| crystal | space group | case | functional | result |
|---|---|---|---|---|
| half-Heusler TaIrSn | - | - | DD-r²SCANH with spin-orbit coupling | excess of the smallest direct bandgap over the fundamental bandgap at the DD-r2SCANH level 0.81 eV |
| rhombohedral Sc5Ti3N8 | R-3m | - | DFT (r2SCAN) | incompressibility 243 GPa |
| rhombohedral CdGe7Te8 | R3m | temperature: 300 | r²SCAN+rVV10 | c-axis κ_lat at 300 K from first-principles Boltzmann transport (r²SCAN) 0.94 W/(m·K) |
| rhombohedral Sc4Zr5 | R-3m | - | DFT (r2SCAN) | total magnetic moment per atom 0.00 μB per atom |